Calculated properties

* monoclinic Ba2O9V3 (P2_1), Br at the vanadium position (site 2 of 3), 1/6 substitution: DFT (r2SCAN) net spin magnetisation per cell 2 Bohr magnetons, maximum spin magnetic moment on a single atom 0.833 Bohr magnetons
* Y3CoAlS7 (P63), neutral Al-on-Y antisite, 24-atom cell: HLE17 net spin magnetisation per cell 1.997 Bohr magnetons, maximum spin magnetic moment on a single atom 1.351 Bohr magnetons